Calculated properties

Calculations on one Xe atom in fluorinated silica glass (SiOF) at 7 at.% F (simulated as Si36F8O68) (at one cell's bottleneck, in a ring of 7 Si and 7 O atoms, centred 2.47 Å from the nearest atom of the undisturbed glass, closest contact Xe to O 2.94 Å) with r2SCAN+rVV10 (remark: not checked against measurements; the glass is a bond-switching model) yield a barrier to permeation (highest point of the easiest path through the glass, relative to the free gas) of 1.28 eV, a barrier to diffusion (highest point of the easiest path through the glass, relative to the lowest site) of 1.62 eV and a zero-point correction to the barrier to permeation of 0.02 eV.